Calculated properties

Calculations on tetragonal CoCu₂Pt (space group No. 119) with EAM (force field) yield an incompressibility of 171 GPa.
Calculations on monoclinic KO₃Ru (space group No. 14) with MACE-MPA-0 (machine-learned potential) yield an incompressibility of 21 GPa.
Calculations on tetragonal O₄VY (space group No. 141) with PET-OMat-S+D3(BJ) (machine-learned potential) yield an incompressibility of 132 GPa. Measurements on it find a bulk modulus of 138 GPa.
With DFT (PBEsol), we obtain for tetragonal Fe₇Si (space group No. 139) an incompressibility of 213 GPa.
With DFT (PBEsol), we obtain for orthorhombic PtRh₂V (space group No. 40) an incompressibility of 287 GPa.
With DFT (PBEsol), we obtain for hexagonal Sc₂SeTe (space group No. 187) an incompressibility of 79 GPa.
Calculations on monoclinic In₆PtRh₇Sc₂ (space group No. 6) with PET-OMat-S (machine-learned potential) yield an incompressibility of 144 GPa.
With PET-OMat-S (machine-learned potential), we obtain for Ru4Ta3NbC6 (space group P1) an incompressibility of 188 GPa.